DFT results

Crystal, Symmetry, Theory, Mean imaginary part of the interband dielectric function from 800 to 2500 nm
V11Ru intermetallic, Immm, r2SCAN meta-GGA, 26